crystal; case; method; remark; result
Si vacancy with added 4 H near the interface of HfO2/SiO2 on Si(001); 3.0 Å beneath the top (001) surface of Si in contact with SiO2, interface 1; hybrid DFT (HSE06); "one site in one model; a nearby site is lower; a lower state of another sort isn't counted; not checked against measurements"; passivation reaction energy ΔEr (products minus reactants, H2 molecules as the atom reservoir, EF at mid-gap of Si) -3.32 eV
N on Si's site with added H near the interface of pseudomorphic Si0.75Ge0.25 on Si(001); 7.9 Å into the Si0.75Ge0.25 from interface 1; HISS; "one site in one model; the passivant doesn't stay bonded at the defect; not checked against measurements"; reaction energy ΔE of passivation by atom exchange with H2 molecules, for a Fermi level in the middle of the Si0.75Ge0.25 band gap (ΔE < 0 if exothermic) -0.50 eV